Simulation summary

Si (silicon), Tc in an interstitial position, charge 0, spin 1/2, about D2d symmetry, nucleus: Si with 4 Si at 2.33 to 2.39 Å and 1 Tc at 2.45 Å, 2.45 Å from the atom with the most spin, mean of 4 alike
functional: PBEsol on HSE06 geometries
remark: not a gapped ground state in this method; sensitive to the k-mesh
Voronoi atomic spin population ρ: 0.064 electrons